| compound | case | functional | remark | result |
|---|---|---|---|---|
| clean Ru(0001) | S atom (bonded to H and C, and to 2 Ru of the surface) of intact adsorbed EtSH, adsorption density 0.99 nm⁻² | RPBE ΔSCF on r²SCAN+rVV10 geometries | not checked against measurements; at best metastable, as a reacted form is lower | core-level S 2p3/2 binding-energy shift (relative to S bonded to H and C in gaseous EtSH, after adding the adsorbate-free surface's work function) -0.26 eV |
| α-cristobalite SiO2(101) with 4.9 single silanols per nm² | S atom (in a molecule with no bond to the surface; bonded to H and C; accepting an H bond from O) of intact adsorbed PhSH, coverage 0.61 per nm² | r²SCAN ΔSCF on r²SCAN+rVV10 geometries | not checked against measurements | core-level S 2p3/2 binding-energy shift (relative to S bonded to H and C in gaseous PhSH) -0.17 eV; initial-state part of the S 2p3/2 shift (relative to S bonded to H and C in gaseous PhSH) 0.52 eV; final-state (screening) part of the S 2p3/2 shift (relative to S bonded to H and C in gaseous PhSH) -0.69 eV |